First-principles data

r2SCAN+rVV10 gives the (13-41) surface of Ba8Pt3Bi3 (space group R3) a surface formation energy of 0.57 J m⁻². r2SCAN meta-GGA predicts that the (111) surface of CuAgAl (space group P4/nmm) has a surface formation energy of 1.14 J m⁻². r2SCAN meta-GGA predicts that the (01-13) surface of Sc3Fe5Co (space group P-3m1) has a surface formation energy of 2.21 J m⁻². rev-vdW-DF2 predicts that the (001) surface of Ta6NbPdS (space group P4/nmm) has a surface formation energy of 0.34 J m⁻². DFT-LDA predicts that the (411) surface of Sc4NbGe3 (space group I4/mcm) has a surface formation energy of 1.74 J m⁻². r2SCAN meta-GGA gives the (010) surface of BiScO3 (space group Pnma) a surface formation energy of 0.76 J m⁻². r2SCAN meta-GGA predicts that the (201) surface of Ru2RhGe3 (space group P212121) has a surface formation energy of 1.46 J m⁻². r2SCAN meta-GGA predicts that the (211) surface of YOsIr (space group Amm2) has a surface formation energy of 2.05 J m⁻². r2SCAN meta-GGA predicts that the (10-1) surface of Ti6N5 (space group C2/m) has a surface formation energy of 1.69 J m⁻². r2SCAN meta-GGA gives the (10-11) surface of In2WO6 (space group P321) a surface formation energy of 1.04 J m⁻². r2SCAN meta-GGA predicts that the (11-22) surface of hexagonal tantalum diboride has a surface formation energy of 1.71 J m⁻². r2SCAN+rVV10 predicts that the (041) surface of Pd4PtIn2Al (space group Pbam) has a surface formation energy of 1.54 J m⁻². r2SCAN+rVV10 gives the (010) surface of Yb3SiO (space group Pnma) a surface formation energy of 1.12 J m⁻². r2SCAN meta-GGA gives the (332) surface of Ge3Sb4O12 (space group I-43d) (remark: perhaps lowered by a distortion) a surface formation energy of 0.90 J m⁻². r2SCAN meta-GGA predicts that the (110) surface of FeCu2Al7 (space group P4/mnc) (spin polarization neglected) has a surface formation energy of 1.46 J m⁻². r2SCAN+rVV10 gives the (130) surface of Ca4InO (space group Cmcm) a surface formation energy of 0.77 J m⁻². r2SCAN meta-GGA predicts that the (102) surface of Ti2Ir2SnTe (space group I-42d) has a surface formation energy of 1.71 J m⁻². r2SCAN meta-GGA predicts that the (110) surface of Na3LuF6 (space group Ia-3) has a surface formation energy of 0.60 J m⁻². r2SCAN meta-GGA gives the (210) surface of Cd2Si2AsP3 (space group C2) a surface formation energy of 0.78 J m⁻². r2SCAN meta-GGA predicts that the (061) surface of Zr2InC (space group Cmcm) has a surface formation energy of 1.51 J m⁻². r2SCAN meta-GGA predicts that the (21-31) surface of Ta8Ir8Cu3Ga3Sn5 (space group R3m) (remark: may be polar) has a surface formation energy of 2.10 J m⁻². r2SCAN meta-GGA predicts that the (11-20) surface of AlRhO3 (space group R3c) has a surface formation energy of 2.32 J m⁻². r2SCAN+rVV10 gives the (10-17) surface of KScSeS (space group R3m) a surface formation energy of 0.56 J m⁻². r2SCAN meta-GGA gives the (10-14) surface of Mg13Zn13In2Te14Se14 (space group R3) (remark: may be polar) a surface formation energy of 0.52 J m⁻². r2SCAN meta-GGA predicts that the (001) surface of SnGeO4 (space group P21/c) has a surface formation energy of 1.25 J m⁻². r2SCAN meta-GGA gives the (010) surface of NaInTe (space group Cmcm) a surface formation energy of 0.17 J m⁻². r2SCAN meta-GGA predicts that the (20-21) surface of LaGd (space group P63/mmc) has a surface formation energy of 0.83 J m⁻². r2SCAN meta-GGA gives the (213) surface of Cu2Au5In (space group I4/mmm) a surface formation energy of 0.95 J m⁻². r2SCAN meta-GGA predicts that the (100) surface of copper metavanadate (space group C2/c) has a surface formation energy of 0.64 J m⁻². r2SCAN meta-GGA gives the (100) surface of Ti9Ni2Ru18B8 (space group P4/mbm) a surface formation energy of 2.51 J m⁻². r2SCAN meta-GGA predicts that the (11-1) surface of RbSr3Cu11CoO16 (space group C2/m) has a surface formation energy of 0.70 J m⁻². r2SCAN meta-GGA gives the (10-12) surface of δ-tungsten mononitride (space group P-6m2) a surface formation energy of 1.31 J m⁻².